DFT results

Calculations on HF + Si(SiH3)3(OSiH3) → SiF(SiH3)2(OSiH3) + SiH4 (in water) (in pure water, 1 M undissociated molecules, continuum solvation only) with r²SCAN-D4/SMD//B3LYP-D4 (remark: checked against only a few measurements; the continuum hydrates HF too weakly) yield a reaction Gibbs energy ΔrG at 25 °C of -124.8 kJ mol⁻¹.
With r²SCAN-D4/SMD//B3LYP-D4, we obtain for the aqueous reaction H2O2 + SiH2(SiH3)2 → SiH2(OOH)(SiH3) + SiH4 (undissociated molecules at 1 mol/L in pure water, no explicit solvent) (remark: checked against only a few measurements) a reaction Gibbs energy ΔrG at 25 °C of -50.4 kJ mol⁻¹.
Calculations on HF + GeH2(OH)(SiH3) → GeH2F(OH) + SiH4 (in water) (in pure water, 1 M undissociated molecules, continuum solvation only) with ωB97M-V/C-PCM//B3LYP-D4 (remark: checked against only a few measurements) yield a reaction Gibbs energy ΔrG at 25 °C of -63.5 kJ mol⁻¹.
With LC-ωPBE-D3(BJ)/SMD//B3LYP-D4, we obtain for the aqueous reaction H2O + H14OSi9 (SMILES O[Si]12[SiH2][SiH]3[SiH2][SiH]([SiH2][SiH]1[SiH2]3)[SiH2]2) → H16O2Si9 (SMILES O[Si]1(O)[SiH2][SiH]2[SiH2][SiH]([SiH3])[SiH2][SiH]1[SiH2]2) (in pure water, 1 M undissociated molecules, continuum solvation only) (remark: checked against only a few measurements) a reaction Gibbs energy ΔrG at 25 °C of -62.3 kJ mol⁻¹.
With ωB97M-V/C-PCM//B3LYP-D4, we obtain for HF + Si(OH)3(OSiH3) → H2O + SiF(OH)2(OSiH3) (in water) (in pure water, 1 M undissociated molecules, continuum solvation only) (remark: checked against only a few measurements) a reaction Gibbs energy ΔrG at 25 °C of -30.7 kJ mol⁻¹.
Calculations on the aqueous reaction Si(OH)2(OSiH3)(C(CH3)3) + HF → SiF(OH)2(C(CH3)3) + SiH3(OH) (undissociated molecules at 1 mol/L in pure water, no explicit solvent) with DLPNO-CCSD(T)/CBS//B3LYP-D4 plus ωB97M-V/SMD solvation (remark: checked against only a few measurements; the continuum hydrates HF too weakly) yield a reaction Gibbs energy ΔrG at 25 °C of -32.5 kJ mol⁻¹.
With ωB97M-V/SMD//B3LYP-D4, we obtain for H2O2 + Hf(OH)3(NH2) → NH3 + Hf(OH)3(OOH) (in water) (in pure water, 1 M undissociated molecules, continuum solvation only) (remark: checked against only a few measurements) a reaction Gibbs energy ΔrG at 25 °C of -83.1 kJ mol⁻¹ and a reaction electronic energy of -74.1 kJ mol⁻¹.
With r²SCAN-D4/SMD//B3LYP-D4, we obtain for HF + SiH2F(SiH3) → SiH2F2 + SiH4 (in water) (in pure water, 1 M undissociated molecules, continuum solvation only) (remark: checked against only a few measurements; the continuum hydrates HF too weakly) a reaction Gibbs energy ΔrG at 25 °C of -142.9 kJ mol⁻¹.
Calculations on SiF(NHSiH3)3 + H2O2 → SiH3(NH2) + SiF(OOH)(NHSiH3)2 (in water) (in pure water, 1 M undissociated molecules, continuum solvation only) with LC-ωPBE-D3(BJ)/SMD//B3LYP-D4 (remark: checked against only a few measurements) yield a reaction Gibbs energy ΔrG at 25 °C of -0.8 kJ mol⁻¹.
Calculations on the aqueous reaction H2O + GeH(GeH3)(SiH3)2 → GeH(OH)(GeH3)(SiH3) + SiH4 (undissociated molecules at 1 mol/L in pure water, no explicit solvent) with PBE0-D3(BJ)/SMD//B3LYP-D4 (remark: checked against only a few measurements) yield a reaction Gibbs energy ΔrG at 25 °C of 18.7 kJ mol⁻¹.
With ωB97M-V/C-PCM//B3LYP-D4, we obtain for the aqueous reaction H3PO4 + Zn(OH)(OGa(OH)2(H2O))(H2O)2 → P(O)(OH)2(OGa(OH)2(H2O)) + Zn(OH)2(H2O)2 (in pure water, 1 M undissociated molecules, continuum solvation only) (remark: checked against only a few measurements) a reaction Gibbs energy ΔrG at 25 °C of 44.8 kJ mol⁻¹.
Calculations on CH3C(O)OOH + SiH(SiH3)(OSiH3)2 → CH3COOH + Si(OH)(SiH3)(OSiH3)2 (in water) (in pure water, 1 M undissociated molecules, continuum solvation only) with DLPNO-CCSD(T)/CBS//B3LYP-D4 plus ωB97M-V/SMD solvation (remark: checked against only a few measurements) yield a reaction Gibbs energy ΔrG at 25 °C of -461.1 kJ mol⁻¹.
With r²SCAN-D4/SMD//B3LYP-D4, we obtain for HF + GeHF3 → GeF4 + H2 (in water) (in pure water, 1 M undissociated molecules, continuum solvation only) (remark: checked against only a few measurements; the continuum hydrates HF too weakly) a reaction Gibbs energy ΔrG at 25 °C of 1.3 kJ mol⁻¹.
Calculations on the aqueous reaction H2O + Si(OH)3(CH2CH2SiH3) → SiH3(CH2CH3) + Si(OH)4 (undissociated molecules at 1 mol/L in pure water, no explicit solvent) with PBE0-D3(BJ)/SMD//B3LYP-D4 (remark: checked against only a few measurements) yield a reaction Gibbs energy ΔrG at 25 °C of -102.7 kJ mol⁻¹.
Calculations on the aqueous reaction H3PO4 + Zr(OH)3(OSi(OH)3) → Si(OH)3(OP(O)(OH)2) + Zr(OH)4 (in pure water, 1 M undissociated molecules, continuum solvation only) with r²SCAN-D4/SMD//B3LYP-D4 (remark: checked against only a few measurements) yield a reaction Gibbs energy ΔrG at 25 °C of 19.4 kJ mol⁻¹.
Calculations on the aqueous reaction H2O2 + H8OSi4 (SMILES O[SiH]1[SiH2][SiH2][SiH2]1) → H2O + H8O2Si4 (SMILES O[SiH]1O[SiH2][SiH2][SiH2]1) (undissociated molecules at 1 mol/L in pure water, no explicit solvent) with r²SCAN-D4/SMD//B3LYP-D4 (remark: checked against only a few measurements) yield a reaction Gibbs energy ΔrG at 25 °C of -537.2 kJ mol⁻¹.
Calculations on the reaction NH3 + Ti(OH)3(NHTi(OH)3) → 2 Ti(OH)3(NH2) in aqueous solution (in pure water, 1 M undissociated molecules, continuum solvation only) with r²SCAN-D4/SMD//B3LYP-D4 (remark: checked against only a few measurements) yield a reaction Gibbs energy ΔrG at 25 °C of -58.8 kJ mol⁻¹.
With PBE0-D3(BJ)/SMD//B3LYP-D4, we obtain for the solution-phase reaction H2SO4 + Mo(O)2(OH)(OMo(O)2(OH)) = S(O)2(OH)(OMo(O)2(OH)) + Mo(O)2(OH)2 (forward direction, solvent: water) (in pure water, 1 M undissociated molecules, continuum solvation only) (remark: checked against only a few measurements) a reaction Gibbs energy ΔrG at 25 °C of 20.4 kJ mol⁻¹.
With ωB97M-V/C-PCM//B3LYP-D4, we obtain for the conversion of HF + Ti(OH)3(NHTi(OH)3) to Ti(OH)3(NH2) + TiF(OH)3 in water (in pure water, 1 M undissociated molecules, continuum solvation only) (remark: checked against only a few measurements) a reaction Gibbs energy ΔrG at 25 °C of -127.6 kJ mol⁻¹.
Calculations on the conversion of NH2OH + Sn(OH)3(OSn(OH)3) to Sn(OH)3(ONH2) + Sn(OH)4 in water (in pure water, 1 M undissociated molecules, continuum solvation only) with ωB97M-V/SMD//B3LYP-D4 (remark: checked against only a few measurements) yield a reaction Gibbs energy ΔrG at 25 °C of 6.8 kJ mol⁻¹ and a reaction electronic energy of 24.9 kJ mol⁻¹.
With LC-ωPBE-D3(BJ)/SMD//B3LYP-D4, we obtain for the reaction HCl + In(OH)2(OGa(OH)2(H2O))(H2O) → GaCl(OH)2(H2O) + In(OH)3(H2O) in water (in pure water, 1 M undissociated molecules, continuum solvation only) (remark: checked against only a few measurements) a reaction Gibbs energy ΔrG at 25 °C of -29.2 kJ mol⁻¹.
Calculations on H2O + GaCl2(SbH2)(H2O) → GaCl2(OH)(H2O) + SbH3 (in water) (in pure water, 1 M undissociated molecules, continuum solvation only) with DLPNO-CCSD(T)/CBS//B3LYP-D4 plus ωB97M-V/SMD solvation (remark: checked against only a few measurements) yield a reaction Gibbs energy ΔrG at 25 °C of 10.6 kJ mol⁻¹.
With ωB97M-V/C-PCM//B3LYP-D4, we obtain for the aqueous reaction [PH(O)2(OCH2CH3)]⁻ + H2O → CH3CH2OH + [PH(O)2(OH)]⁻ (undissociated molecules at 1 mol/L in pure water, no explicit solvent) (remark: checked against only a few measurements) a reaction Gibbs energy ΔrG at 25 °C of -5.5 kJ mol⁻¹.
Calculations on the reaction HF + Y(OH)2(OYF2(H2O))(H2O) → YF3(H2O) + Y(OH)3(H2O) in water (in pure water, 1 M undissociated molecules, continuum solvation only) with LC-ωPBE-D3(BJ)/SMD//B3LYP-D4 (remark: checked against only a few measurements; the continuum hydrates HF too weakly) yield a reaction Gibbs energy ΔrG at 25 °C of -34.5 kJ mol⁻¹.